1. LaRuGeSi2 (space group No. 107): DFT-r2SCAN modulus of elasticity in shear 59.9 GPa, E-modulus 153 GPa, Poisson ratio 0.28, density 6.55 g/cc, modulus of hydrostatic compression 115 GPa, A^U 0.02